Crystal; Symmetry; Method; Result
monoclinic Pd4NbGe; C2/c; DFT-r2SCAN; "unscreened Drude ħω_p 2.91 eV; minimum Drude plasma frequency over polarization directions 2.33 eV; solar absorptance at zero transmittance 42 %; T_vis of a 10 nm film 17 %; width of the hyperbolic region 0.00 eV; average interband contribution to Im(ε) in the 800–2500 nm range 38"
monoclinic AlMo6V2; C2/m; DFT-r2SCAN; "unscreened Drude ħω_p 3.36 eV; minimum Drude plasma frequency over polarization directions 2.89 eV; lowest plasmon energy 15.96 eV; plasmonic quality factor −ε1/ε2 at 633 nm 0.04; solar absorptance at zero transmittance 35 %; T_vis of a 10 nm film 13 %"